First-principles data

With transition-state theory on HSE06-D3(BJ)//r2SCAN+rVV10 with a CCSD(T) cluster correction, we obtain for the reaction O-AsCl2* + H2O → O-AsCl(OH)* + HCl (co-reactant's ligand exchange; following O-H* + AsCl3 → O-AsCl2* + HCl; the grafted As is bonded to one O of the surface) on α-cristobalite SiO2(101) with a single-silanol density of 4.9 nm⁻² (1.63 nm² cell) (remark: r2SCAN+rVV10 missed its lab check on barriers; a higher saddle may lie on the way) a log10(r/s⁻¹) per free site from the gas at 1 Torr and 100 °C of -3.8, a log10(r/s⁻¹) per free site from the gas at 1 Torr and 200 °C of -2.6, a log10(r/s⁻¹) per free site from the gas at 1 Torr and 300 °C of -1.9, a log10(r/s⁻¹) per free site from the gas at 1 Torr and 400 °C of -1.3, a base-10 logarithm of the forward reaction rate constant (s⁻¹) from the adsorbed complex at 100 °C of -2.4 and a base-10 logarithm of the forward reaction rate constant (s⁻¹) from the adsorbed complex at 200 °C of 0.6.